Compound & Symmetry & System & Functional & Remark & Result \\
\hline
W2Mo3S5Se5 & Cm & sheet, 1 layer & optB88-vdW & doubtful & ionization potential 5.82 eV \\
RhPt$_{4}$ & - & (110) slab, roughly 9 Å in thickness, a {210} face of the cubic parent, outermost platinum substituted with palladium & HLE17 & - & density of states within about 0.2 eV of the Fermi level 1.847 states/eV per atom \\